DFT results

RuTi [Pm3̄m], (100) cleavage, interlayer spacing 1.53 Å at the cut, Ti termination on one face and Ru on the other | r2SCAN+rVV10 on r2SCAN geometries (remark: not checked against measurements; r2SCAN probably overstates the clean faces' magnetism) | relaxed W_sep (1×1 cell, total for the two surfaces): 6.94 J m⁻² | unrelaxed cleavage energy (total for both faces): 7.60 J m⁻² | rigid-block cohesive strength estimated at the separation of maximum traction in r2SCAN: 45.4 GPa
Ru [P6₃/mmc], cleavage along a (0001) plane doped with Te at Ru sites, tellurium sheet concentration 3.95/nm², equivalent to 1 in every 4 primitive planar cells, neutral supercell, split at an interlayer distance of 2.13 Å | r2SCAN+rVV10 on r2SCAN geometries (remark: not checked against measurements) | relaxed work of separation W_sep (both surfaces combined): 4.65 J m⁻²
Cu [Fm3̄m], cleavage along a (100) plane doped with P at Cu sites, phosphorus sheet concentration 3.92/nm², equivalent to 1 in every 4 primitive planar cells, neutral supercell, split at an interlayer distance of 1.79 Å | r2SCAN+rVV10 on r2SCAN geometries (remark: not checked against measurements) | relaxed work of separation W_sep (both surfaces combined): 3.51 J m⁻²
Si₂N₂O [Cmc2₁], (110) cleavage, sinoite-type, c < b < a setting, cleaved across a 1.47 Å interplanar gap, both faces N-terminated | HSE06 on r2SCAN geometries (remark: not checked against measurements) | relaxed W_sep (1×1 cell, total for the two surfaces): 4.02 J m⁻²
LiTaO3 [R3c], cleavage on the (01-12) plane, LiNbO3-type structure, cut between atomic planes 1.03 Å apart, with Li outermost on one side and O on the other | PBEsol on rescaled r2SCAN geometries (remark: not checked against measurements; may depend on the slab's thickness) | relaxed W_sep (1×1 cell, total for the two surfaces): 2.08 J m⁻² | unrelaxed cleavage energy (total for both faces): 3.41 J m⁻²
BeSe [F4̄3m], (110) cleavage, separated between two adjacent mixed Be–Se layers, originally 1.83 Å apart | PBEsol on rescaled r2SCAN geometries (remark: not checked against measurements) | relaxed W_sep (1×1 cell, total for the two surfaces): 1.252 J m⁻² | unrelaxed cleavage energy (total for both faces): 2.19 J m⁻² | rigid-block cohesive strength estimated at the separation of maximum traction in r2SCAN: 16.2 GPa
CdSe [F4̄3m], (100) cleavage, interlayer spacing 1.53 Å at the cut, Se termination on one face and Cd on the other | PBEsol on rescaled r2SCAN geometries (remark: not checked against measurements; may be of another magnetic state; may depend on the slab's thickness) | relaxed W_sep (1×1 cell, total for the two surfaces): 2.65 J m⁻² | unrelaxed cleavage energy (total for both faces): 2.91 J m⁻²
Mo [Im3̄m], cleavage along a (100) plane doped with Cd at Mo sites, cadmium sheet concentration 2.52/nm², equivalent to 1 in every 4 primitive planar cells, neutral supercell, split at an interlayer distance of 1.58 Å | DFT (r2SCAN) (remark: not checked against measurements; r2SCAN probably overstates the clean faces' magnetism) | relaxed work of separation W_sep (both surfaces combined): 5.57 J m⁻²
Pt [Fm3̄m], (311) cleavage, stepped cut, 2.79 × 9.24 Å cell | PBEsol on rescaled r2SCAN geometries (remark: not checked against measurements) | relaxed W_sep (two-surface total, lowest-energy r2SCAN geometry found): 4.33 J m⁻²